{"compound": "CH3CC adsorbed on Co(0001)", "method": "rev-vdW-DF2", "remark": "this method missed its lab check", "formation energy ΔEf with respect to gaseous CH4 and H2 [eV]": 2.79}
{"compound": "unsupported (110) nanosheet comprising 6 cationic layers of m-Hf0.5Zr0.5O2 (P21/c)", "system": "Hf planes alternating with Zr planes, no capping or adsorbates", "method": "r2SCAN+rVV10", "remark": "not checked against measurements; the k-mesh can miss a band edge", "average ionization potential of the two surfaces [eV]": 6.00, "electron affinity χ (two-surface average) [eV]": 1.83, "theoretical electronic band gap (counting any surface states) [eV]": 4.2}
{"compound": "the reaction RhCl3* + BH2* → RhCl2* + BH2Cl* on Rh(111)", "method": "rev-vdW-DF2", "remark": "this method missed its lab check", "reaction barrier referenced to the separately adsorbed reactants [eV]": 0.47}
{"compound": "bare RuAl(110) surface", "system": "N atom (in C6H15NSi; bonded to 2 C and Si) of reacted SiH3(NiPr2) (split into C6H15NSi (on Al and Ru) and 2 × H (on Ru)), θ = 1.00 nm⁻²", "method": "r2SCAN on r2SCAN+rVV10 geometries", "remark": "other products may be lower", "Q_Bader of N (ground state) [e]": -1.50, "Bader atomic charge q(N) in the core-hole final state, hole charge counted [e]": -1.32, "core-hole-induced increase in the adsorbate's Bader electron count (overestimates CT)": 0.68}
{"compound": "bare Mo(110) surface", "system": "reaction [C5H14NSi]* + TaCl5 → Cl* + [C5H14NSi]TaCl4* at a full inhibitor layer of (dimethylamino)trimethylsilane (bound by SiMe3(NMe2) → SiC5H14N* + ½ H2; 2.0 per nm²), simulation cell cross-section 1.54 nm²", "method": "rev-vdW-DF2//r2SCAN+rVV10", "remark": "not checked against measurements", "energy of the adsorbed products relative to the separated reactants [eV]": -2.64}
{"compound": "atomic O adsorbed on 4H-SiC(0001), with one H on each top Si atom", "system": "θ = 1.02 nm⁻²", "method": "HSE06-D3//r2SCAN+rVV10", "remark": "not checked against measurements; at best metastable, as a reacted form is lower in r2SCAN+rVV10; a bond of the surface opens", "Ead (negative values indicate attraction to the surface) [eV]": -3.17, "ΔE_ads relative to ½ O2(g) [eV]": -0.45}
{"compound": "otherwise hydrogen-covered silicon (001)-(2×1) surface", "system": "reaction SiH2Cl2(g) → SiH2Cl* + Cl* (dissociative adsorption; SiH2Cl goes to the Si atom and Cl to the Sb atom) at the two atoms of one dimer (bare Si and bare Sb), periodic surface cell, 2.36 nm²", "method": "rev-vdW-DF2//r2SCAN+rVV10", "remark": "r2SCAN+rVV10 missed its lab check on barriers; other bonds change too; the surface rearranged as it relaxed", "ΔE‡ (from the start of the path) [eV]": 0.77, "ETS − E(separated reactants) [eV]": 0.42, "energy barrier of the reverse step [eV]": 0.55, "overall energy barrier (largest rise from any state to a later one) [eV]": 0.77}
{"compound": "Si0.5Ge0.5(100)-(2×1), with one Cl on each dimer atom", "system": "etch step (*Ge)2(*GeCl)SiCl + HCl(g) → (*Ge)(*GeCl)SiCl2 + *GeH (HCl breaking the Si-Ge back bond), at the Si that starts bonded to Cl at 2.04, Ge at 2.38, Ge at 2.39 and Ge at 2.46 Å, whose 2.38 Å bond breaks, 1.22 nm² cell", "method": "HSE06-D3(BJ)//r2SCAN+rVV10 with a ωB97M-V cluster correction", "remark": "not checked against measurements; one random arrangement of the alloy", "adsorption energy ΔE_ads of the unreacted species (more negative = more strongly bound) [eV]": -0.16, "ΔE_rxn from isolated reactants to product [eV]": 0.28}